Computed values

When Cu5Zn (C2/m, no. 12) is calculated with r²SCAN, the modulus of rigidity (G) is 53.1 GPa, the Young's modulus E is 143 GPa, the Poisson's ratio (μ) is 0.34, the mass density is 9.02 g/cm3, the bulk modulus is 153 GPa and the AU is 2.1.
When Sr3Bi2O (Cmcm, no. 63) is calculated with r2SCAN+rVV10, the modulus of rigidity (G) is 22.8 GPa, the Young's modulus E is 57.2 GPa, the Poisson's ratio (μ) is 0.25, the mass density is 6.32 g/cm3, the bulk modulus is 38.5 GPa and the AU is 0.31.
We ran r²SCAN on jarlite-type Na2Sr7Al6F34 and found that its modulus of rigidity (G) is 36.9 GPa, its Young's modulus E is 94.8 GPa, its Poisson's ratio (μ) is 0.29, its mass density is 3.96 g/cm3, its bulk modulus is 73.6 GPa and its AU is 0.08.
We ran r²SCAN on Zr3Ga3Al (C2/m, no. 12) and found that its modulus of rigidity (G) is 77.3 GPa, its Young's modulus E is 191 GPa, its Poisson's ratio (μ) is 0.24, its mass density is 6.51 g/cm3, its bulk modulus is 120 GPa and its AU is 0.46.